HNMe2 adsorbed on Pt(111), with a quarter layer of O in fcc hollows (2×2), coverage 0.94 per nm², intact; vdW-DF2; minimum N-Pt distance between adsorbate N and surface Pt 2.33 Å